Q: What does r2SCAN meta-GGA give for BaSr₃HfSnO₇S in C2/m?
A: The bulk modulus B is 109 GPa.

Q: What does r²SCAN+rVV10 give for Sc₃Nb₃Os₈Sn₂ in Pm-3m?
A: The bulk modulus B is 244 GPa.

Task: estimate the r²SCAN+rVV10 result for TlMoS₂ in P6₃/mmc.
Answer: bulk modulus B 57 GPa

Task: estimate the r²SCAN+U result for NaFeAs₂O₇ in P2₁/c.
Answer: bulk modulus B 67 GPa

Q: What does r²SCAN+rVV10 give for PdSeS in P21/c?
A: The bulk modulus B is 48 GPa.

Task: estimate the r²SCAN+U+rVV10 result for MnV₂F₁₂ in R-3.
Answer: bulk modulus B 23 GPa

Q: What does r²SCAN+rVV10 give for InV₂Cl₆ in P2/m?
A: The bulk modulus B is 17 GPa.

Q: What does r2SCAN meta-GGA give for CaSc₇In₈Te₁₆ in C2/m?
A: The bulk modulus B is 36 GPa.

Task: estimate the r2SCAN meta-GGA result for spinel Li₂NiMn₃O₈.
Answer: bulk modulus B 142 GPa

Q: What does r²SCAN+rVV10 give for Ba₂PI in R-3m?
A: The bulk modulus B is 30 GPa.

Task: estimate the r²SCAN+U result for ilmenite-type NiTiO₃.
Answer: bulk modulus B 201 GPa

Q: What does r2SCAN meta-GGA give for LiPt₃Si₆ in Immm?
A: The bulk modulus B is 154 GPa.

Task: estimate the r2SCAN meta-GGA result for PaSiSe in I4/mmm.
Answer: bulk modulus B 107 GPa

Task: estimate the r2SCAN meta-GGA result for Tb₆Zr₆N₁₁ in P-31m.
Answer: bulk modulus B 193 GPa

Task: estimate the r2SCAN meta-GGA result for ScTi3Ni12 in Im-3m.
Answer: bulk modulus B 199 GPa

Q: What does r2SCAN meta-GGA give for W₂B in I4/mcm?
A: The bulk modulus B is 349 GPa.